r²SCAN predicts that monoclinic TiCoNi₂Si₂ (P2₁/m) has an electronic density of states near the Fermi level (within about 0.4 eV) of 0.630 states/eV per atom.
DFT-LDA gives Sb substituting for As (site 1 of 3) in CuGe3As4 (Pmn21) (1 in 16) an electronic density of states near the Fermi level (within about 0.4 eV) of 0.288 states/eV per atom.
GGA-PBEsol predicts that a neutral H interstitial in Ba5InAl5 (P-6m2) (33-atom cell) has an electronic density of states near the Fermi level (within about 0.4 eV) of 0.607 states/eV per atom.
HSE gives magnesium incorporated on the indium sublattice (Mg_In) (site 3 of 3) in orthorhombic In₃N₂P (Cmc2₁) (1 in 12) an electronic density of states near the Fermi level (within about 0.4 eV) of 0.086 states/eV per atom.
r²SCAN gives Hf2Zr3Se7Te3 (P1) an electronic density of states near the Fermi level (within about 0.4 eV) of 0.146 states/eV per atom.
HSE gives a neutral rhodium antisite on the indium site (Rh_In) in tetragonal Rh₂PtIn (P4/mmm) (32-atom cell) an electronic density of states near the Fermi level (within about 0.4 eV) of 0.605 states/eV per atom.
r²SCAN predicts that Sc3Ir2CoSn3 (P-62m) has an electronic density of states near the Fermi level (within about 0.4 eV) of 0.392 states/eV per atom, a spin polarization near the Fermi level of -12.69 % and a largest local spin magnetic moment μ_spin of 0.838 Bohr magnetons.
GGA-PBEsol predicts that aluminum incorporated on the cobalt sublattice (Al_Co) in tetragonal Fe₂CoNi₉ (P4/mmm) (1 in 4) has an electronic density of states near the Fermi level (within about 0.4 eV) of 1.006 states/eV per atom, a spin polarization near the Fermi level of -62.81 %, a net spin magnetic moment per cell of 49.08 Bohr magnetons and a largest local spin magnetic moment μ_spin of 2.845 Bohr magnetons.
r2SCAN+SOC predicts that A15 chromium has an electronic density of states near the Fermi level (within about 0.4 eV) of 0.705 states/eV per atom.
HSEsol predicts that Rb substituting for Ba in BaAg2Sn2 (I4/mmm) (1 in 5) has an electronic density of states near the Fermi level (within about 0.4 eV) of 0.344 states/eV per atom.
HSE predicts that hexagonal Ti₂Cu₃Al (P6₃/mmc) has an electronic density of states near the Fermi level (within about 0.4 eV) of 0.412 states/eV per atom, a spin polarization near the Fermi level of -3.04 % and a largest local spin magnetic moment μ_spin of 1.306 Bohr magnetons.
vdW-DF-cx gives a neutral native barium interstitial (Baᵢ) in trigonal Ba₃YFe₂O₉ (P-3m1) (30-atom cell) an electronic density of states near the Fermi level (within about 0.4 eV) of 0.220 states/eV per atom, a spin polarization near the Fermi level of -6.11 %, a net spin magnetic moment per cell of 14.97 Bohr magnetons and a largest local spin magnetic moment μ_spin of 3.403 Bohr magnetons.
r2SCAN+rVV10 predicts that Si substituting for Ga in Ca2IrGaO6 (C2/m) (1 in 4) has an electronic density of states near the Fermi level (within about 0.4 eV) of 0.305 states/eV per atom, a spin polarization near the Fermi level of -70.06 %, a net spin magnetic moment per cell of 6.99 Bohr magnetons and a largest local spin magnetic moment μ_spin of 0.852 Bohr magnetons.
HSE gives cubic ScPtNiSn (F-43m) an electronic density of states near the Fermi level (within about 0.4 eV) of 0.396 states/eV per atom.
r²SCAN gives monoclinic Co₃Pd₃HfGe₄ (Pm) an electronic density of states near the Fermi level (within about 0.4 eV) of 0.549 states/eV per atom and a mixing enthalpy with respect to P-6m2 Co₆HfGe₄ and P-6m2 Pd₆HfGe₄ of 50.95 meV per atom.
BLYP predicts that Y6PAs5 (C2/m) has an electronic density of states near the Fermi level (within about 0.4 eV) of 0.101 states/eV per atom.